First-principles data

formula & space group & functional & density [g/cm³] & mean distance to the nearest neighbour [Å] & lattice constant a [Å] & mean distance from Rh to its 12 nearest neighbours [Å] & mean distance from Ag to its 12 nearest neighbours [Å] \\
\hline
AgRh₃ & No. 221 & DFT-PBEsol & 12.11 & 2.723 & 3.852 & 2.723 & 2.723 \\